DFT results

[DFT-PBEsol] KPd3HgSe2 (potassium palladium mercury selenide) in R-3m, #166: phonon-limited electrical resistivity at room temperature in the lowest-resistivity direction = 7.25 μΩ·cm, maximum-to-minimum directional resistivity ratio = 28.60, resistivity of a square wire of width 8 nm at room temperature = 16.3 μΩ·cm
[DFT-PBEsol] BaAuGe (barium gold germanide) in Imm2, #44: phonon-limited electrical resistivity at room temperature in the lowest-resistivity direction = 34.00 μΩ·cm, maximum-to-minimum directional resistivity ratio = 1.91, resistivity due to phonon scattering at 77 K, calculated with Ziman's formula = 9.51 μΩ·cm, phonon-limited TCR at room temperature = 0.346 % per K, τ_Drude(300 K) = 17.7 fs, DFT-PBEsol intraband plasma frequency = 2.44 eV